Simulation summary

When Ba2CaOsO6 (Fm-3m) (+1% biaxial strain in the (111) plane, other dimensions held) is calculated with DFT-PBEsol (remark: not the ground state), the average DOS within approximately ±0.2 eV of the Fermi level is 0.517 states/eV per atom, the spin polarisation of the electronic states near the Fermi level is 66.32 %, the max. atomic spin moment m$_s$ is 1.118 μB, the energy relative to the unstrained structure is 2.053 meV per atom and the half-trace of the in-plane stress tensor (compression negative) is 2.637 GPa.

When CoNi3Si4 (Pm) (+1% uniaxial strain along [010]) is calculated with DFT-PBE, the average DOS within approximately ±0.2 eV of the Fermi level is 0.292 states/eV per atom and the σ (uniaxial, tension positive) is 0.270 GPa.

When tetragonal CdSnTe$_2$ (P4mm) is calculated with r²SCAN+rVV10, the average DOS within approximately ±0.2 eV of the Fermi level is 0.273 states/eV per atom and the average band velocity magnitude at E$_F$ is 5.318 10⁵ m/s.

When VWS2Se2 (P3m1) (in the NbWS2Se2 lattice) is calculated with rev-vdW-DF2, the average DOS within approximately ±0.2 eV of the Fermi level is 0.315 states/eV per atom, the spin polarisation of the electronic states near the Fermi level is -46.30 % and the max. atomic spin moment m$_s$ is 0.753 μB.

We ran PW91 on orthorhombic W$_2$GeSi$_3$ (Amm2) and found that its average DOS within approximately ±0.2 eV of the Fermi level is 0.124 states/eV per atom.

When orthorhombic Fe$_2$CoPt (Cmcm) is calculated with DFT (LDA), the average DOS within approximately ±0.2 eV of the Fermi level is 0.851 states/eV per atom, the spin polarisation of the electronic states near the Fermi level is -46.57 % and the max. atomic spin moment m$_s$ is 2.618 μB.

We ran GFN1-xTB (tight binding) on a sheet of TiWS2Se2 and found that its average DOS within approximately ±0.2 eV of the Fermi level is 0.394 states/eV per atom.

We ran PBE+D4 on hexagonal Li$_2$AuP (P6$_3$/mmc) ((0001)-plane biaxial strain: +2.4%) and found that its average DOS within approximately ±0.2 eV of the Fermi level is 0.066 states/eV per atom, its energy relative to the unstrained structure is 11.75 meV per atom and its half-trace of the in-plane stress tensor (compression negative) is 4.877 GPa.

We ran DFT-r2SCAN on rhombohedral Ag$_2$Cu$_2$Al (R3m) ((0001)-plane biaxial strain: +1.6%) and found that its average DOS within approximately ±0.2 eV of the Fermi level is 0.291 states/eV per atom.

We ran DFT (LDA) on tetragonal AgCuSn (I4mm) (at a pressure of 16 GPa) and found that its average DOS within approximately ±0.2 eV of the Fermi level is 0.245 states/eV per atom and its average band velocity magnitude at E$_F$ is 11.12 10⁵ m/s.

Measurements on TiC (Fm-3m) find a shear modulus of 192.9 GPa (isotropic average), a Young's modulus of 470 GPa (fcc), a C11 of 500 GPa (NaCl structure), a C12 of 113 GPa (NaCl structure) and a C44 of 175 GPa (cubic, single crystal, 298 K). When rocksalt TiC is calculated with DFT-PBE, the average DOS within approximately ±0.2 eV of the Fermi level is 0.150 states/eV per atom, the Hill shear modulus is 179.4 GPa, the E$_{Hill}$ is 435.6 GPa, the elastic tensor component C$_{11}$ is 519.4 GPa, the elastic tensor component C$_{12}$ is 121.4 GPa and the elastic tensor component C$_{44}$ is 167.3 GPa.

We ran DFT (LDA) on Ir2Cu3Al3 (P-6m2) and found that its average DOS within approximately ±0.2 eV of the Fermi level is 0.396 states/eV per atom.

We ran DFT-PBEsol on monoclinic NiCuSe$_2$S$_2$ (P2/m) (ε_[001] = +1.5%, uniaxial) and found that its average DOS within approximately ±0.2 eV of the Fermi level is 0.544 states/eV per atom, its energy relative to the unstrained structure is 0.699 meV per atom and its σ (uniaxial, tension positive) is 0.947 GPa.

When cubic WCu (Pm$\bar{3}$m) is calculated with DFT-PBEsol, the average DOS within approximately ±0.2 eV of the Fermi level is 1.073 states/eV per atom, the average band velocity magnitude at E$_F$ is 4.014 10⁵ m/s and the total energy with respect to the CuPt structure type is 187.3 meV per atom.

When tetragonal YScIn$_2$N$_4$ (P4/mmm) is calculated with DFT (LDA), the average DOS within approximately ±0.2 eV of the Fermi level is 0.014 states/eV per atom.

When orthorhombic RuCr$_2$MoN$_4$ (Pmm2) is calculated with DFT-r2SCAN, the average DOS within approximately ±0.2 eV of the Fermi level is 0.589 states/eV per atom.

We ran DFT (LDA) on hcp Ta and found that its average DOS within approximately ±0.2 eV of the Fermi level is 1.351 states/eV per atom.

When NaBiRu2O6 (P4mm) is calculated with revTPSS, the average DOS within approximately ±0.2 eV of the Fermi level is 0.552 states/eV per atom and the spin polarisation of the electronic states near the Fermi level is -12.88 %.

When cubic Sc$_3$TiN$_4$ (Pm$\bar{3}$m) (ε_[111] = +1%, uniaxial) is calculated with DFT-PBEsol (remark: doubtful), the average DOS within approximately ±0.2 eV of the Fermi level is 0.161 states/eV per atom.

When cubic Mg$_2$TlGa (F$\bar{4}$3m) is calculated with PBEsol+D3(BJ)-ATM, the average DOS within approximately ±0.2 eV of the Fermi level is 0.377 states/eV per atom.

We ran DFT-PBE on PtPdSi2 (P21/m) and found that its average DOS within approximately ±0.2 eV of the Fermi level is 0.267 states/eV per atom.

When cubic Fe (Fm$\bar{3}$m) is calculated with SCAN, the average DOS within approximately ±0.2 eV of the Fermi level is 0.819 states/eV per atom, the average band velocity magnitude at E$_F$ is 4.333 10⁵ m/s and the spin polarisation of the electronic states near the Fermi level is -67.12 %.

We ran DFT-PBEsol on a sheet of MoReTe4 and found that its average DOS within approximately ±0.2 eV of the Fermi level is 0.359 states/eV per atom.

We ran DFT-PBE on trigonal NiAgIn (P3m1) (ε_[1$\bar{1}$00] = +1%, uniaxial) and found that its average DOS within approximately ±0.2 eV of the Fermi level is 0.486 states/eV per atom.